formula	case	theory	remark	result
lone scandium adatom on suspended monolayer graphene with a subnanometre one-ring pore (six C atoms removed) whose 6 edge atoms are each capped by one fluorine atom	-	rev-vdW-DF2 on r2SCAN+rVV10 geometries	the same calculation in r2SCAN+rVV10 missed its lab check; a lower state that displaces an atom of the sheet isn't counted	E_bind at the most favourable binding site, free-atom reference, positive when bound 2.23 eV; most favourable site energy, adatom on the perfect sheet taken as zero -0.68 eV
MgZnO2 (Pmc21) with Ce replacing 6.25% of the Mg atoms, i.e. 1.3×10²¹ Ce atoms per cm³	ordered alloy, neutral dopants in a periodic supercell, undoped r2SCAN lattice parameters, without SOC	HSE06 on r2SCAN geometries	not checked against measurements	theoretical center of gravity of the majority-spin in-gap impurity band relative to the valence-band maximum 2.44 eV; theoretical lower edge of the majority-spin in-gap impurity band relative to the VBM 2.43 eV; theoretical upper edge of the majority-spin impurity band in the gap, measured from the valence band maximum 2.44 eV; fractional occupation of the majority-spin impurity band in the band gap 100 %; fraction of the majority-spin in-gap impurity band localized on Ce 98 %; total projected weight on Ce's neighbors of the in-gap impurity states in the majority spin channel 0.0 %
amorphous In-Ga-Zn oxide (In:Ga:Zn = 1:4:1)	O atom (bonded to 3 Ga; 2.79 Å from the defect) at an O vacancy (charge +2; the missing O was bonded to 1 In and 2 Ga; nearest metals Ga at 2.6 Å, In at 2.6 Å, Ga at 2.8 Å, Ga at 3.0 Å and Ga at 3.2 Å)	r²SCAN	such values missed their lab check; a learned potential made the glass	C_Q (e²qQ/h) of ¹⁷O 5.08 MHz; asymmetry parameter of the nuclear quadrupole interaction 0.66
amorphous In-Ga-Zn oxide (In:Ga:Zn = 3:2:1)	O atom (bonded to 3 In; 3.42 Å from the defect) at interstitial H (charge -1; as a hydroxyl; nearest metals Ga at 2.4 Å, In at 2.7 Å, Ga at 2.8 Å, Ga at 3.0 Å and Ga at 3.0 Å)	LAK on r2SCAN geometries	such values missed their lab check; a learned potential made the glass; metals trap two of the electrons, and in HSE06 such forms are almost never as stable as charge +1	C_Q (e²qQ/h) of ¹⁷O 5.54 MHz
single In adatom on bare CoSi2(111), ending in a Si-Co-Si trilayer	-	RPBE	the same calculation in r2SCAN+rVV10 missed its lab check on metal adatoms	Ead, free-atom reference (negative for exothermic adsorption) -2.668 eV
intermediate in the gas-phase ligand-exchange reaction HfI4 + Ga(CH3)3 → Hf(CH3)I3 + Ga(CH3)2I	singlet, not on the pathway, new bonds present alongside those to be cleaved	ωB97M-V//ωB97X-D3(BJ)	not checked against measurements	H(298 K) − ΣH(free reactants, 298 K) -40.0 kJ/mol
C5H10NO2S⁻ binding to [Fe(H2O)6]³⁺ in water (giving [Fe(C5H11NO2S)(OH)(H2O)4]²⁺ + H2O)	ligand, in any protonation state: L-methioninate	r2SCAN-D4/SMD//B3LYP-D4 with 12 explicit outer waters	the same calculation in ωB97M-V/SMD missed its lab check; the method's mean absolute error on like measurements is 2.9 log units	binding constant expressed as log10 K at 25 °C 9.9
the reaction Ir(hfac)(CO)2* → Ir(CF3C(O)CC(CF3)O)(CO)2* + H* on Ir(211) precovered with 2.2 B per nm²	1.82 nm² cell, hfac: hexafluoroacetylacetonate	RPBE//rev-vdW-DF2	it binds differently on the clean surface	ETS(covered) − ETS(clean), both relative to the gas phase 0.34 eV
γ-InSe (R3m) doped with Cd on 6.25% of the In sites (1.1×10²¹ cm⁻³)	bulk van der Waals crystal, ordered neutral dopants on the site next to 3 Se and 1 In in the layer's lower half along z, lattice fixed at undoped-host r2SCAN+rVV10 values, 3m site, without spin-orbit coupling	HSE06 on r2SCAN+rVV10 geometries	not checked against measurements; another form is close in energy, and other methods may prefer it	depth of the Fermi level below the VBM (pristine host, same hole density, compensating jellium) 0.509 eV
gaseous Co(NH2)(cod)	name: amido(1,5-cyclooctadiene)cobalt	ωB97X-D3(BJ)	-	distance between Co and N 1.847 Å; center-to-ligand d_min(Co–C) 2.010 Å; maximum Co–C distance (central atom to ligand) 2.432 Å; N-Co-cod angle 139 degrees
a-Ga2O3	O atom (neighbours Ga at 1.77 Å (which has 4 O), Ga at 1.78 Å (4 O); 1.89 Å from the defect) at an O vacancy (charge +2; the missing O was bonded to 3 Ga; nearest metals Ga at 2.4 Å, Ga at 2.7 Å, Ga at 2.8 Å, Ga at 3.0 Å and Ga at 3.0 Å)	LAK ΔSCF on r2SCAN geometries	not checked against measurements; a learned potential made the glass; without the cell's charged background, about 0.2 eV higher per unit of positive charge	O 1s BE shift vs. mean O BE of the defect-free film -1.13 eV
monoclinic HfO2	Hf-site Ti next to a N interstitial (Ti_Hf–N_i), net spin moment: 0 μB for charge +1, 1 μB for charge 0, metastable defect configuration for charge 0	HISS	one charge is never the lowest (negative U); the host also self-traps holes; such values missed their lab check	photon energy of vertical emission on hole capture at charge 0, if radiative 2.73 eV; vertical valence-band-to-defect transition energy, initial charge +1 4.83 eV